Calculated properties

[DFT-PBE] tetragonal YRhPd4Au2 in P4/mmm: density = 12.37 g/cm3, decomposition energy (negative if stable) = 97 meV per atom, E_coh = 4.22 eV/atom, total density of states (TDOS) at EF = 1.11 per eV per atom
[DFT-r2SCAN] cubic bismuth trifluoride in Pm-3m: density = 4.76 g/cm3, E_coh = 3.73 eV/atom; vs experimental value: BiF3 (cubic D03 type, Fm-3m): density = 8.73 g/cm³; BiF3 (phase not stated): cohesive energy = 3.47 eV per atom (heats of formation)
[r²SCAN+U] tetragonal CoFeF4 in I41md: magnetization M = 0.00 μB per atom
[DFT-r2SCAN] hexagonal YFe3Co2 in P6/mmm: density = 7.14 g/cm3, decomposition energy (negative if stable) = 70 meV per atom, E_coh = 4.68 eV/atom, total density of states (TDOS) at EF = 0.57 per eV per atom